DFT results

1. MoAg (#123), -1.2% (001) biaxial strain: LDA near-Fermi-level density of states (DOS, window half-width ≈ 0.2 eV) 0.620 states/eV per atom, Fermi-surface average of vF 6.193 10⁵ m/s, mean in-plane normal stress in the tension-positive convention -5.423 GPa
2. Mn6SnGeC2 (#123), [001] axis strained by +3%, remaining dimensions unchanged: PBE near-Fermi-level density of states (DOS, window half-width ≈ 0.2 eV) 0.774 states/eV per atom, spin polarisation near the Fermi level -46.52 %, highest spin moment of any atom 2.225 μ_B, E_strain 8.823 meV/atom, stress along the uniaxial loading direction (positive for tension) 6.207 GPa
3. InS, sheet: LDA calculated lowest direct band-gap energy E_dir 2.001 eV
4. ReSTe (#187), at p = 6 GPa: r2SCAN+rVV10 magnetic moment 0.13 μB per atom
5. ZnSnO2 (#99): PBE calculated electronic band gap 1.53 eV
6. W2S3Se (#26): LDA (remark: doubtful: it includes the strain energy of another functional's geometry) E − E(Pmm2 ordering) -2.161 meV/atom
7. InAlS3 (Cm), -2% uniaxial strain along [010]: PBE+D3(BJ) volume per atom 20.4 Å³ per atom
8. InGaSeTe (#156), +3.6% [11-20]/[1-100] shear strain: PBE+D3(BJ) (remark: doubtful: the gap is so narrow that the bands may be inverted) me* 0.07 mₑ
9. Cu2ZnSnO4 (#99), at p = 1 GPa: r2SCAN+D3(BJ) volume per atom 13.2 Å³ per atom
10. ZrZnP (#189), uniaxial [0001] strain of +2.4%: PBE+rVV10L calculated electronic band gap 0.00 eV
11. NaLaVO4 (I4mm), +1.8% shear strain between [001] and [100]: LDA magnetic moment 0.11 μB per atom
12. Ir2PtPdSi4 (#6), -2.4% (001) biaxial strain: PBEsol largest Pt–ligand distance in the first coordination shell 2.996 Å, lattice strain Δd/d0 of the (001) planes 2.228 %
13. κ-Fe3AlC, -0.75% (110) biaxial strain: r²SCAN magnetic moment 0.90 μB per atom
14. InHgAsS3 (#9): PBEsol hole effective mass (harmonic mean over directions) 0.574 mₑ
15. NiAs-type CrTe (P63/mmc): AM05 (remark: not the ground state) near-Fermi-level density of states (DOS, window half-width ≈ 0.2 eV) 1.217 states/eV per atom, highest spin moment of any atom 3.277 μ_B; vs experiment: ordered moment 2.45 μB (NiAs type, for Cr)
16. scacchite (MnCl2) (R-3m): mBJ (remark: not the ground state; doubtful) hole effective mass (harmonic mean over directions) 2.090 mₑ